DFT results

According to LDA (VWN), a Mg substitutional on Sc (Mg_Sc) in tetragonal ScRhPt2 [P4/mmm, No. 123] (substitution level 1/8) has a D(E) averaged from about 0.4 eV below to about 0.4 eV above EF of 0.819 states/eV per atom.
According to PBEsol, Pd3NiSe4 [P42/m] (remark: doubtful: the average over energy may be far from the value at the Fermi level itself, and can even change the other way) has a D(E) averaged from about 0.4 eV below to about 0.4 eV above EF of 0.524 states/eV per atom.
According to r²SCAN+rVV10, rhombohedral Y2Rh3Au [R-3m, No. 166] has a D(E) averaged from about 0.4 eV below to about 0.4 eV above EF of 0.730 states/eV per atom.
According to r²SCAN+rVV10, a neutral Te vacancy defect (v_Te) (site 1 of 4) in trigonal ordered SnS0.75Se0.25Te [P3m1, No. 156] (supercell size: 36 atoms) (remark: doubtful: the cells may differ in a second way, such as a distortion that only some of them made, so their differences needn't come from the stated change) has a D(E) averaged from about 0.4 eV below to about 0.4 eV above EF of 0.222 states/eV per atom.
At the r²SCAN+rVV10 level, monoclinic Ni2CuTeS5 [Cm, No. 8] shows a D(E) averaged from about 0.4 eV below to about 0.4 eV above EF of 0.523 states/eV per atom.
At the r²SCAN level, a Nb substitutional on Hf (Nb_Hf) in C14 HfFe2 [P63/mmc, No. 194] (substitution level 1/12) shows a D(E) averaged from about 0.4 eV below to about 0.4 eV above EF of 0.551 states/eV per atom, a spin polarisation near the Fermi level of -0.60 %, a total spin magnetic moment of the cell of 42.17 μ_B and a maximum local spin moment of 2.325 μ_B.
According to N12-SX, neutral Ga on the Y site (Ga_Y) in orthorhombic ordered YGa1.5Al1.5 [Pmmm, No. 47] (supercell size: 32 atoms) has a D(E) averaged from about 0.4 eV below to about 0.4 eV above EF of 0.314 states/eV per atom.
At the r²SCAN+D3(BJ) level, a Si substitutional on Al (Si_Al) (5-fold site) in monoclinic Y3Ag3Al8 [C2/m, No. 12] (substitution level 1/16) shows a D(E) averaged from about 0.4 eV below to about 0.4 eV above EF of 0.352 states/eV per atom.
According to r²SCAN+rVV10, trigonal Co5IrPd6 [P3m1, No. 156] (middle impurity pair) has a D(E) averaged from about 0.4 eV below to about 0.4 eV above EF of 0.816 states/eV per atom, a spin polarisation near the Fermi level of -58.29 %, a total spin magnetic moment of the cell of 26.25 μ_B and a maximum local spin moment of 2.209 μ_B.
According to r²SCAN, orthorhombic ScInTiZnN [Pmmm, No. 47] has a D(E) averaged from about 0.4 eV below to about 0.4 eV above EF of 0.613 states/eV per atom and an enthalpy of mixing ΔH_mix from the P4/mmm end members Sc2TiZnN and In2TiZnN of -56.35 meV per atom.
According to HSE12s, a neutral O vacancy defect (v_O) (site 3 of 3) in monoclinic La6CO5 [C2/m, No. 12] (supercell size: 36 atoms) has a D(E) averaged from about 0.4 eV below to about 0.4 eV above EF of 0.328 states/eV per atom.
According to r²SCAN+SOC, a Sc substitutional on Ta (Sc_Ta) in tetragonal ordered Ta0.2Nb0.8 [I4/m, No. 87] (substitution level 1/5) has a D(E) averaged from about 0.4 eV below to about 0.4 eV above EF of 1.339 states/eV per atom.